## Sc₃In₃TiSe₈ (space group R3̄m, rhombohedral)
MACE-MPA-0 (machine-learned potential) results
formation energy: -1.18 eV per atom

## Y₄SiGeS₂ (space group Cmmm, orthorhombic)
r2SCAN meta-GGA results
formation energy: -1.69 eV per atom

## rhombohedral molybdenum diboride
DFT-LDA results
remark: doubtful: it includes the strain energy of another functional's geometry
formation energy: -0.48 eV per atom
measured: MoB2 (phase not stated): formation enthalpy -23 kcal/mol (298 K)

## La₄Ni₈AgHgSb₆ (space group I4̄2m, tetragonal)
BEEF-vdW results
remark: doubtful: it includes the strain energy of another functional's geometry
formation energy: -0.59 eV per atom

## NbWS₄ (space group Cm, monoclinic)
LAK results
remark: doubtful: it includes the strain energy of another functional's geometry
formation energy: -1.00 eV per atom

## NaAuSe (space group P6₃/mmc, hexagonal)
DFT (PBEsol) results
formation energy: -0.52 eV per atom

## CsNbS₃ (space group Amm2, orthorhombic)
RPA@r²SCAN results
remark: doubtful: it includes the strain energy of another functional's geometry
formation energy: -1.25 eV per atom

## Pb₂MnNSb (space group P4/mmm, tetragonal)
PET-OMat-S (machine-learned potential) results
remark: not the ground state
formation energy: 0.19 eV per atom

## Ag₅Ge (space group Amm2, orthorhombic)
PET-MAD-S 1.6 (machine-learned potential) results
formation energy: 0.10 eV per atom

## Sc₃Cu₄ (space group I4/mmm, tetragonal)
rev-vdW-DF2 results
remark: doubtful: it includes the strain energy of another functional's geometry
formation energy: -0.21 eV per atom

## lead zinc tungstate (space group Fm3̄m, cubic)
r2SCAN meta-GGA results
formation energy: -1.79 eV per atom

## Zr₂BAs (space group Cmcm, orthorhombic)
HSE06 hybrid DFT results
formation energy: -0.91 eV per atom

## Cu₃Co₄Ru (space group Cm, monoclinic)
r2SCAN meta-GGA results
formation energy: 0.18 eV per atom

## RbScTe₂ (space group P6₃/mmc, hexagonal)
DFT (PBEsol) results
formation energy: -1.23 eV per atom

## CaMnIrGe₂ (space group I4̄m2, tetragonal)
DFT (PBEsol) results
formation energy: -0.54 eV per atom

## LiAgGa₂Se₄ (space group I4̄, tetragonal)
DFT-LDA results
remark: doubtful: it includes the strain energy of another functional's geometry
formation energy: -0.63 eV per atom